Computed values

## LiVSi2O6(1 1 0) slab [#15], d_slab = 12.5 Å
hybrid DFT (HSE06) results
calculated Eg: 2.5 eV

## La-Pd-Cu-Al compound La3Pd2CuAl3 [#189], (10-10)-oriented surface, d_slab = 6.3 Å
DFT (r2SCAN) results
calculated Eg: 0.0 eV